DFT results

Ni₅Si₂ (Cccm, No. 66), neutral point defect V_Si, 28-atom cell by DFT (PBEsol) (remark: doubtful: it relaxed to a cell whose proportions differ from the given one's by over 8%) -> DOS within ~0.4 eV of E_F 0.754 states/eV per atom
Ru2CuCo2 (Cm) by hybrid DFT (HSE06) -> DOS within ~0.4 eV of E_F 0.457 states/eV per atom, DOS spin polarization near E_F -17.65 %, max. atomic spin moment m_s 2.190 μ_B
Ba2Au3Sn4Bi (P-4m2), neutral Ba interstitial, 30-atom cell by DFT (r2SCAN) -> DOS within ~0.4 eV of E_F 0.373 states/eV per atom
MgYSn₂ (P4/mmm, No. 123), neutral point defect Sn_Y, 32-atom cell by r2SCAN+SOC -> DOS within ~0.4 eV of E_F 0.436 states/eV per atom